DFT results

DFT-HSE06 run on cesium tungsten sulfide (Cs4WS5) (P213, cubic) finished: calculated direct gap E_g^dir = 1.53 eV, bandgap calculated with spin–orbit coupling (SOC) = 1.47 eV
r2SCAN+rVV10 run on mercury zinc sulfide (Hg2ZnS3) (Pc, monoclinic) finished: calculated direct gap E_g^dir = 1.84 eV